Computed values

ScNi5 in P6/mmm, hexagonal, neutral Sc vacancy defect (VSc), in the scandium-rich limit
functional: r2SCAN
energy of formation with atoms fixed at their unrelaxed positions: 4.89 eV
change in net magnetic moment: 2 Bohr magnetons

α-quartz SiO2 in P3221, vacancy of Si next to interstitial H
functional: r2SCAN
remark: v_Si–H_i(-1) may not be converged
(0/-) thermodynamic transition level above the valence band edge: 2.41 eV
(-/2-) thermodynamic transition level above the valence band edge: 3.41 eV